Simulation summary

Task: estimate the r2SCAN+rVV10 result for monoclinic K$_4$(O$_2$)Br$_3$ (space group C2/c).
Answer: enthalpy of formation -1.6 eV atom⁻¹

Q: What does r2SCAN meta-GGA give for hexagonal Y-Mg-Rh-Ga compound Y$_3$Mg$_3$Rh$_2$Ga (space group P$\bar{6}$2m)?
A: The enthalpy of formation is -0.6 eV atom⁻¹.

Task: estimate the r2SCAN meta-GGA result for monoclinic nickel chromium sulfide (NiCr$_{11}$S$_{16}$) (space group C2/m).
Answer: enthalpy of formation -1.0 eV atom⁻¹

Task: estimate the r2SCAN meta-GGA result for tetragonal W-Ir-Al compound WIr$_5$Al$_4$ (space group P4/mmm).
Answer: enthalpy of formation -0.9 eV atom⁻¹

Q: What does r2SCAN meta-GGA give for tetragonal Hf-Cr-Ir compound Hf$_2$CrIr (space group P4/mmm)?
A: The enthalpy of formation is -0.5 eV atom⁻¹.

Q: What does r2SCAN meta-GGA give for hexagonal strontium iron nitride (Sr$_6$FeN$_5$) (space group P6$_3$/mcm)?
A: The enthalpy of formation is -0.7 eV atom⁻¹.

Task: estimate the r2SCAN+rVV10 result for monoclinic potassium thallium neptunium bromide (KTl$_2$NpBr$_8$) (space group C2/m).
Answer: enthalpy of formation -1.3 eV atom⁻¹

Q: What does r2SCAN+U give for orthorhombic sodium copper nickel fluoride (NaCuNi$_2$F$_8$) (space group Cmmm)?
A: The enthalpy of formation is -2.2 eV atom⁻¹.

Q: What does r2SCAN+U give for monoclinic lanthanum cerium bromide (LaCeBr$_5$) (space group P2$_1$/m)?
A: The enthalpy of formation is -2.2 eV atom⁻¹.

Q: What does r2SCAN meta-GGA give for CrCoRuGa (space group F-43m)?
A: The enthalpy of formation is -0.1 eV atom⁻¹.

Q: What does r2SCAN meta-GGA give for orthorhombic Ca-Pd-Zn compound Ca$_4$Pd$_3$Zn (space group Pmm2)?
A: The enthalpy of formation is -0.6 eV atom⁻¹.

Q: What does r2SCAN+U give for NaCuPO4 (space group P21/c)?
A: The enthalpy of formation is -2.1 eV atom⁻¹.

Task: estimate the r2SCAN meta-GGA result for monoclinic Hf-Au-Zn compound HfAu$_6$Zn$_5$ (space group P2/m).
Answer: enthalpy of formation -0.3 eV atom⁻¹

Task: estimate the r2SCAN+rVV10 result for AgBiSe3 (space group Cmcm).
Answer: enthalpy of formation -0.2 eV atom⁻¹

Task: estimate the r2SCAN meta-GGA result for rhombohedral Na$_3$In$_3$GeO$_8$ (space group R$\bar{3}$m).
Answer: enthalpy of formation -1.9 eV atom⁻¹

Task: estimate the r2SCAN+U+rVV10 result for K2VI4Br2 (space group C2/m).
Answer: enthalpy of formation -1.1 eV atom⁻¹

Q: What does r2SCAN meta-GGA give for Sc2Zn3Si (space group Fmmm)?
A: The enthalpy of formation is -0.5 eV atom⁻¹.

Task: estimate the r2SCAN+rVV10 result for hexagonal niobium sulfide (NbS$_2$) (space group P6$_3$/mmc).
Answer: enthalpy of formation -1.2 eV atom⁻¹
Measurements on NbS2 (phase not stated) find a formation enthalpy of -356 kJ/mol, or -1.23 eV/atom (298.15 K).

Task: estimate the r2SCAN meta-GGA result for monoclinic copper iron sulfide (CuFeS$_4$) (space group P2/m).
Answer: enthalpy of formation -0.3 eV atom⁻¹

Q: What does r2SCAN meta-GGA give for tetragonal Ni-Pt-Au compound NiPtAu$_2$ (space group P4mm)?
A: The enthalpy of formation is 0.0 eV atom⁻¹.

Q: What does r2SCAN+rVV10 give for monoclinic Sn$_4$BiSbTe$_2$ (space group P2/m)?
A: The enthalpy of formation is -0.1 eV atom⁻¹.

Q: What does r2SCAN+rVV10 give for monoclinic indium chloride (InCl$_4$) (space group C2/m)?
A: The enthalpy of formation is -1.2 eV atom⁻¹.

Q: What does r2SCAN+rVV10 give for rhombohedral CsCePo$_2$ (space group R$\bar{3}$m)?
A: The enthalpy of formation is -1.4 eV atom⁻¹.

Q: What does r2SCAN+rVV10 give for monoclinic calcium magnesium tin telluride (Ca$_2$MgSn$_3$Te$_6$) (space group C2/m)?
A: The enthalpy of formation is -0.9 eV atom⁻¹.

Q: What does r2SCAN+U give for monoclinic Ag$_2$CrO$_2$(PO$_4$) (space group C2/m)?
A: The enthalpy of formation is -1.6 eV atom⁻¹.

Q: What does r2SCAN meta-GGA give for cubic dysprosium nickel silicide (Dy$_3$Ni$_6$Si$_2$) (space group Im$\bar{3}$m)?
A: The enthalpy of formation is -0.7 eV atom⁻¹.

Q: What does r2SCAN meta-GGA give for hexagonal La-Ni-Rh compound LaNiRh (space group P$\bar{6}$m2)?
A: The enthalpy of formation is -0.5 eV atom⁻¹.

Q: What does r2SCAN meta-GGA give for Ta3Mo4Cr (space group P4/mmm)?
A: The enthalpy of formation is -0.1 eV atom⁻¹.

Task: estimate the r2SCAN meta-GGA result for monoclinic calcium copper oxide (CaCuO$_2$) (space group P2$_1$/m).
Answer: enthalpy of formation -1.9 eV atom⁻¹

Q: What does r2SCAN+rVV10 give for monoclinic C$_{13}$H$_{17}$BCl$_2$N$_2$ (space group Cc)?
A: The enthalpy of formation is -0.2 eV atom⁻¹.

Task: estimate the r2SCAN meta-GGA result for kröhnkite-type Na$_2$Cd(SeO$_4$)$_2$·2H$_2$O.
Answer: enthalpy of formation -1.2 eV atom⁻¹

Task: estimate the r2SCAN meta-GGA result for monoclinic Pd-Ag-Au compound Pd$_2$Ag$_5$Au$_5$ (space group C2/m).
Answer: enthalpy of formation -0.1 eV atom⁻¹